{"formula": "reaction Al(N(CH3)2)3Cl* → Al(N(CH3)2)2Cl* + N(CH3)2* on Al/Cu-terminated η2-CuAl(001) (axes b < c < a)", "xc": "r2SCAN+rVV10//rev-vdW-DF2", "remark": "the same calculation in rev-vdW-DF2 missed its lab check; DFT didn't follow the whole path", "activation energy (E_a) relative to the adsorbed reactant state [eV]": 0.98}
{"formula": "the reaction Mo(CH2CHCH2)Cp(CO)2* → MoCp(CO)2* + CH2CHCH2* on Mo(110) precovered with 11.4 O per nm²", "case": "1.75 nm² cell", "xc": "r2SCAN+rVV10//rev-vdW-DF2", "remark": "the same calculation in rev-vdW-DF2 missed its lab check on clean surfaces' barriers; the layer rearranges into a higher form than its reference, and a lower one may exist; the layer has a lower arrangement that the search missed", "activation energy (E_a) relative to the adsorbed reactant state [eV]": 0.32}